Simulation summary

According to r2SCAN+D3(BJ), a neutral tantalum-on-tellurium antisite defect (2-fold site) in TaTe<sub>5</sub> (Cmcm, #63) (36-atom cell) has a mean radial displacement of the defect's first coordination shell (positive outward) of -0.094 Å and a largest atomic shift in the host crystal of 0.597 Å.

According to r2SCAN+D3(BJ), a neutral titanium-on-aluminum antisite defect in Ti<sub>2</sub>ZnAl (P4/mmm, #123) (32-atom cell, from the pure elements) has a ΔE<sub>f</sub> of 1.13 eV.

At the PBEsol level, a zinc substitutional on beryllium in BeHgS<sub>2</sub> (I-42d, #122) (1 in 8) shows a substitution energy E<sub>sub</sub> of 0.61 eV.

According to r²SCAN, a silver substitutional on mercury (next to 2 Se and 2 Te) in Cd<sub>2</sub>Hg<sub>2</sub>Se<sub>3</sub>Te (P1, #1) (1 in 8) has a substitution energy E<sub>sub</sub> of 0.64 eV.

According to HSE06, Ag<sub>2</sub>CdO<sub>4</sub> (C2/c, #15) has a calculated maximum gap around the Fermi energy of 2.217 eV and a calculated highest occupied to lowest unoccupied eigenvalue gap of 2.217 eV.

At the LDA level, P_Se (site 3 of 4) in a sheet of VPtSe₄ (6.25% P-doped) shows a M<sub>tot</sub> per cell of 3 μ_B and a highest spin moment of any atom of 1.057 μ_B.

At the BEEF-vdW level, a tin substitutional on indium in Ag<sub>2</sub>BiInS<sub>4</sub> (Pmn2<sub>1</sub>, #31) (1 in 4) (remark: doubtful: the moment doesn't fit the electron count, so bands are partly filled on this k-mesh) shows a calculated maximum gap around the Fermi energy of 0.687 eV and a calculated highest occupied to lowest unoccupied eigenvalue gap of 0.000 eV.

At the HISS level, the (010) face of Rb<sub>2</sub>MgZn<sub>2</sub>Se<sub>4</sub> (C2/m, #12) (6.0 Å film) shows an electron affinity of 2.57 eV.